Simulation summary

Formula	Case	Theory	Remark	Quadrupole coupling C_Q of ¹⁷O [MHz]
In-Ga-Zn oxide (amorphous, 1:3:2 metal atomic ratio)	O atom (bonded to 1 In and 2 Ga; 3.93 Å from the defect) at an O vacancy (charge 0; the missing O was bonded to 1 In, 2 Ga and 1 Zn; nearest metals In at 1.6 Å, Ga at 2.0 Å, Zn at 2.1 Å, Ga at 2.2 Å and Zn at 3.6 Å)	LAK on r2SCAN geometries	such values missed their lab check; a learned potential made the glass	4.99